Simulation summary

Q: What does r2SCAN+rVV10 give for ZrO$_{2}$ in the tetragonal P42/nmc structure with Sc replacing 6.25% of the cations, charge-balanced by vacancies on 1.56% of the O sites (epitaxially strained to the (001) plane of the polar phase at -1% biaxial strain, in its own lowest-energy orientation, single Zr$_{30}$Sc$_{2}$O$_{63}$ SQS)?
A: The Bader charge of Sc (average) is 2.12 e, the Bader charge of Zr (average) is 2.69 e and the Bader charge of O (average) is -1.35 e.

Task: estimate the r2SCAN+rVV10 result for polar orthorhombic (Pca21) ZrO2 with Sc on 6.25% of the cation sites and Mo on 3.12% of the cation sites (stress-free, one quasi-random Zr29Sc2MoO64 cell).
Answer: Bader charge of Sc (average) 2.14 e, Bader charge of Zr (average) 2.69 e, Bader charge of Mo (average) 2.86 e and Bader charge of O (average) -1.33 e

Task: estimate the r2SCAN+rVV10 result for antipolar o-Hf$_{0.5}$Zr$_{0.5}$O$_{2}$ (Pbca) with 12.5% Sc cation substitution compensated by 3.12% vacancies on the O sublattice (fully relaxed, single Hf$_{14}$Zr$_{14}$Sc$_{4}$O$_{62}$ SQS).
Answer: Bader charge of Sc (average) 2.12 e, Bader charge of Hf (average) 2.72 e, Bader charge of Zr (average) 2.68 e and Bader charge of O (average) -1.36 e

Q: What does r2SCAN+rVV10 give for Sc-doped polar orthorhombic HfO$_{2}$ (Pca2₁) with Sc on 6.25% of cation sites and charge-compensating vacancies on 1.56% of O sites (film orientation (111), +3% biaxial strain, Hf$_{30}$Sc$_{2}$O$_{63}$ simulation cell, one quasi-random structure)?
A: The Bader charge of Sc (average) is 2.12 e, the Bader charge of Hf (average) is 2.73 e and the Bader charge of O (average) is -1.37 e.

Task: estimate the r2SCAN+rVV10 result for ZrO$_{2}$, tetragonal, S.G. P42/nmc, cation sites 3.12% Sc and 3.12% V (fully relaxed, single Zr$_{30}$ScVO$_{64}$ SQS).
Answer: Bader charge of Sc (average) 2.14 e, Bader charge of Zr (average) 2.70 e, Bader charge of V (average) 2.32 e and Bader charge of O (average) -1.33 e

Q: What does r2SCAN+rVV10 give for tetragonal (P42/nmc) Hf0.5Zr0.5O2 with Sc on 12.5% of the cation sites and compensating vacancies on 3.12% of the O sites (clamped to the polar phase's (001) plane at 0% biaxial strain, in its own lowest orientation, one quasi-random Hf14Zr14Sc4O62 cell)?
A: The Bader charge of Sc (average) is 2.12 e, the Bader charge of Hf (average) is 2.73 e, the Bader charge of Zr (average) is 2.69 e and the Bader charge of O (average) is -1.36 e.

Q: What does r2SCAN+rVV10 give for t-phase HfO$_{2}$ (P42/nmc) doped with 12.5% Sc (cation-site basis) and 6.25% F (anion-site basis) (fully relaxed, single Hf$_{28}$Sc$_{4}$O$_{60}$F$_{4}$ SQS) (remark: the tetragonal cell is distorted, and is tetragonal only on average)?
A: The Bader charge of Sc (average) is 2.13 e, the Bader charge of Hf (average) is 2.74 e, the Bader charge of O (average) is -1.37 e and the Bader charge of F (average) is -0.81 e.

Task: estimate the r2SCAN+rVV10 result for scandium-doped tetragonal ZrO$_{2}$ (P42/nmc), 6.25% of cation sites, with O vacancies on 1.56% (compensating) plus 3.12% (uncompensated) of O sites (fully relaxed, single Zr$_{30}$Sc$_{2}$O$_{61}$ SQS).
Answer: Bader charge of Sc (average) 2.12 e, Bader charge of Zr (average) 2.62 e and Bader charge of O (average) -1.36 e

Task: estimate the r2SCAN+rVV10 result for Sc-doped rocksalt ZnO with Sc on 4.17% of cation sites and charge-compensating cation vacancies on 2.08% (fully relaxed, single Zn$_{45}$Sc$_{2}$O$_{48}$ SQS).
Answer: Bader charge of Sc (average) 2.08 e, Bader charge of Zn (average) 1.33 e and Bader charge of O (average) -1.34 e

Q: What does r2SCAN+rVV10 give for P21/c ZrO$_{2}$ co-doped with 6.25% Sc on the cation sublattice and 3.12% F on the anion sublattice (fully relaxed, single Zr$_{30}$Sc$_{2}$O$_{62}$F$_{2}$ SQS)?
A: The Bader charge of Sc (average) is 2.14 e, the Bader charge of Zr (average) is 2.68 e, the Bader charge of O (average) is -1.34 e and the Bader charge of F (average) is -0.81 e.

Q: What does r2SCAN+rVV10 give for t-phase HfO$_{2}$ (P42/nmc) doped with 3.12% Sc (cation-site basis) and 1.56% H (anion-site basis) (fully relaxed, single Hf$_{31}$ScO$_{63}$H SQS)?
A: The Bader charge of Sc (average) is 2.11 e, the Bader charge of Hf (average) is 2.74 e, the Bader charge of O (average) is -1.37 e and the Bader charge of H (average) is -0.64 e.

Task: estimate the r2SCAN+rVV10 result for Hf$_{0.5}$Zr$_{0.5}$O$_{2}$ in the tetragonal P42/nmc structure with Sc replacing 6.25% of the cations, charge-balanced by vacancies on 1.56% of the O sites (epitaxially strained to the (111) plane of the polar phase at 0% biaxial strain, in its own lowest-energy orientation, single Hf$_{15}$Zr$_{15}$Sc$_{2}$O$_{63}$ SQS).
Answer: Bader charge of Sc (average) 2.13 e, Bader charge of Hf (average) 2.73 e, Bader charge of Zr (average) 2.70 e and Bader charge of O (average) -1.36 e

Task: estimate the r2SCAN+rVV10 result for P21/c Hf$_{0.5}$Zr$_{0.5}$O$_{2}$ co-doped with 6.25% Sc on the cation sublattice and 3.12% F on the anion sublattice (fully relaxed, single Hf$_{15}$Zr$_{15}$Sc$_{2}$O$_{62}$F$_{2}$ SQS).
Answer: Bader charge of Sc (average) 2.14 e, Bader charge of Hf (average) 2.72 e, Bader charge of Zr (average) 2.68 e, Bader charge of O (average) -1.35 e and Bader charge of F (average) -0.81 e

Task: estimate the r2SCAN+rVV10 result for Sc-doped polar orthorhombic HfO$_{2}$ (Pca2₁) with Sc on 12.5% of cation sites and charge-compensating vacancies on 3.12% of O sites (film orientation (111), -2% biaxial strain, Hf$_{28}$Sc$_{4}$O$_{62}$ simulation cell, one quasi-random structure).
Answer: Bader charge of Sc (average) 2.12 e, Bader charge of Hf (average) 2.72 e and Bader charge of O (average) -1.36 e

Task: estimate the r2SCAN+rVV10 result for layer-ordered wurtzite GaN with Sc on 33.3% of cation sites, filling one basal plane after the next adjacent one (Ga$_{32}$Sc$_{16}$N$_{48}$ supercell, zero stress).
Answer: Bader charge of Sc (average) 1.86 e, Bader charge of Ga (average) 1.65 e and Bader charge of N (average) -1.72 e

Task: estimate the r2SCAN+rVV10 result for P21/c HfO$_{2}$ co-doped with 3.12% Sc on the cation sublattice and 1.56% F on the anion sublattice (fully relaxed, single Hf$_{31}$ScO$_{63}$F SQS).
Answer: Bader charge of Sc (average) 2.14 e, Bader charge of Hf (average) 2.72 e, Bader charge of O (average) -1.36 e and Bader charge of F (average) -0.80 e

Task: estimate the r2SCAN+rVV10 result for Pbcn-phase Hf$_{0.5}$Zr$_{0.5}$O$_{2}$ with Sc and Nb substituting 12.5% and 12.5% of the cations, respectively (fully relaxed, single Hf$_{12}$Zr$_{12}$Sc$_{4}$Nb$_{4}$O$_{64}$ SQS).
Answer: Bader charge of Sc (average) 2.14 e, Bader charge of Hf (average) 2.73 e, Bader charge of Zr (average) 2.70 e, Bader charge of Nb (average) 2.90 e and Bader charge of O (average) -1.33 e